Calculated properties

PBEsol run on Co2Pd (space group P-62m), (10-10) surface, 11.7 Å film finished: work function = 4.63 eV
PBEsol run on Y4In2O (space group P21/m) finished: volume = 25.4 Å3/atom
PET-MAD-S 1.6 (machine-learned potential) run on Hf4S4Te3Se, two-dimensional (2D) nanosheet finished: enthalpy of formation = -1.47 eV atom⁻¹
PBEsol run on InSe2, neutral missing Se atom (v_Se) (next to 3 In) in a sheet, 24-atom supercell (remark: doubtful) finished: work function = 5.90 eV
PBEsol run on zirconium(IV) telluride (ZrTe2) (space group C2/m, #12), (010) surface, d_slab = 11.6 Å finished: electronic density of states near the Fermi level (within about 0.2 eV) = 0.309 states/eV per atom
r2SCAN run on ordered SnS1.2Se0.8, two-dimensional (2D) nanosheet finished: CBM depth below vacuum = 5.19 eV
HSE06 run on V3C2 (space group R-3c, #167), (0001) surface, d_slab = 4.6 Å (remark: doubtful: it includes the strain energy of another functional's geometry) finished: surface formation energy = 3.36 J/m^2
r2SCAN+rVV10 run on CoP2O7 (space group C2, #5), neutral Co-on-P antisite (Co_P), 30-atom supercell finished: total spin magnetic moment of the cell = 9 Bohr magnetons, maximum site-projected spin moment = 2.433 Bohr magnetons